Simulation summary

* amorphous indium gallium zinc oxide with an atomic ratio of In:Ga:Zn = 2:1:2, In atom (bonded to 5 O at 2.04 to 2.40 Å), melt-quench model no. 4, without defects: r2SCAN with semicore states (remark: such values missed their lab check, which had only other elements; a learned potential made the glass) ¹¹⁵In quadrupole coupling C_Q (eQV_zz/h) 275 MHz
* iridium in Fm-3m, randomly distributed P_Ir substitutional defects, N_defects/N_sites = 5.8/100: r2SCAN on PBEsol geometries rough proportion of the projected density of states (PDOS) at the Fermi energy due to iridium 99 %, rough proportion of the projected density of states (PDOS) at the Fermi energy due to phosphorus 1 %